| crystal | space group | method | average nearest-neighbor distance around Sb (CN = 9) [Å] |
|---|---|---|---|
| La2Y2BiSb | Imma | r²SCAN | 3.348 |
| CoNb₃Sb | P2₁/m | r²SCAN | 2.923 |